DFT results

With HSE06+rVV10 on r2SCAN+rVV10 geometries, we obtain for one Ag atom on free-standing monolayer 1H-MoS2 with one Mo vacancy (where it lands, in a periodic sheet of 80 atoms) a highest filled level relative to the vacuum (on the atom's side) of -5.94 eV and a lowest empty level relative to the vacuum (on the atom's side) of -5.07 eV. Calculations on a Ga atom (bonded to 4 O; 3.76 Å from the defect) at an O vacancy (charge 0; the missing O was bonded to 1 In, 1 Ga and 2 Zn; nearest metals Ga at 1.7 Å, Zn at 1.7 Å, In at 2.6 Å, Zn at 2.8 Å and Ga at 3.7 Å) in amorphous InGaZnO4 (cooled at 3 K/ps) with r²SCAN (remark: not checked against measurements; a learned potential made the glass; with the core hole its sign may differ) yield an initial-state Ga 1s binding-energy shift (relative to its element's mean in the defect-free film) of -0.27 eV and an initial-state Ga 1s binding-energy shift (relative to the same atom without the defect) of -0.04 eV. Calculations on the reaction O-H* + SiH(NMe2)3 → O-SiH(NMe2)2* + HNMe2 (SiH(NMe2)3 = tris(dimethylamino)silane) on a-SiO$_{2}$ (4.1 OH/nm²) (1.45 nm² cell, gas at 10 Pa) with transition-state theory on rev-vdW-DF2//r2SCAN+rVV10 (remark: this method missed its lab check on sticking probabilities; one patch of a glass that a learned potential made; the slab has a lower form) yield a log10 of the net rate per site in s⁻¹, ignoring competing reactions (150 °C) of 1.4, a log10 of the net rate per site in s⁻¹, ignoring competing reactions (250 °C) of 0.5, a log10 of the net rate per site in s⁻¹, ignoring competing reactions (350 °C) of -0.1 and a log10 of the net rate per site in s⁻¹, ignoring competing reactions (450 °C) of -0.6. Calculations on N_O in amorphous In-Zn oxide (In:Zn = 5:1) (at an O site originally bonded to Zn at 2.07 Å, In at 2.16 Å, In at 2.19 Å, In at 2.33 Å, Fermi level at the conduction band minimum, against ½N2 and ½O2) with DD-PBE0 (remark: a learned potential made the glass; not checked against measurements, and a related check on crystals missed; one site in one model; includes a lasting rearrangement of the glass) yield a formation energy (charge +1) of 5.18 eV.